Computed values

According to r²SCAN+rVV10, the 121Sb Mössbauer spectrum of Pt2ThKSb2 (No. 164) has a Sb IS vs. InSb of 1.14 mm/s, a Sb quadrupole coupling constant of 6.50 mm/s, an EFG tensor eigenvalue V_zz for Sb of -14.8 ×10²¹ V/m² and an EFG asymmetry parameter η at the Sb site of 0.00.
At the r²SCAN level, LaNb6Sn5 (R-3m) shows a CIELAB lightness of 75, a CIELAB a* of 2, a b* value of -1 and a CIE 1976 a,b chroma of 2.
According to r²SCAN, Zn3Ni2Sr2 (No. 12) has an intensity reflection coefficient at 450 nm of 47 %, an intensity reflection coefficient at 550 nm of 53 %, an intensity reflection coefficient at 633 nm of 56 % and an intensity reflection coefficient at 650 nm of 56 %.
At the HSE06 level, K2BaCaCl6 (P21/c) shows a calculated E_g of 6.8 eV.
According to r²SCAN, GaAg5Mg (No. 123) has a hyperbolic window width of 0.00 eV and a mean ε2 over 800–2500 nm (interband only, no Drude term) of 24.
According to r²SCAN, HfSc2Li3S6 (No. 12) has a C_abs/V of a small sphere in water (400–700 nm) of 0.59 μm²/μm³ and a C_abs/V of a small sphere in water (700–1350 nm) of 10 μm²/μm³.
At the r²SCAN shifted to the HSE06 gap level, Sr2AcTaN4 (Pmn21) shows a refractive index for 589 nm light polarised parallel to the a-axis of 2.45, an index of refraction for b-polarized light (589 nm) of 2.40 and a n (E ∥ c, λ = 589 nm) of 2.39.
According to r²SCAN, RhLa2Ge2 (No. 12) has a real relative permittivity (n² − k²) at 633 nm of 5.0 and an imaginary part of the relative permittivity at 633 nm of 16.
At the r²SCAN level, Sn3La5Ca (No. 193) shows a minimum La–Sn interatomic distance of 3.27 Å, a nearest-neighbour Ca–Ca distance of 3.48 Å and a nearest-neighbour La–La distance of 3.48 Å.
According to r²SCAN, Au4Ag2La3 (No. 12) has a real relative permittivity (n² − k²) at 633 nm of -7.4 and an imaginary part of the relative permittivity at 633 nm of 7.8.
At the r²SCAN level, Ni2Y3 (No. 148) shows a CIELAB lightness of 80, a CIELAB a* of -1, a b* value of 3 and a CIE 1976 a,b chroma of 4.
At the r²SCAN+rVV10 shifted to the HSE06 gap level, Ti3Cs4S14 (No. 15) shows a RI at 589 nm (9° from the c axis) of 2.43, an index of refraction for b-polarized light (589 nm) of 2.44 and a refractive index at 589 nm nearly parallel to a* of 2.92.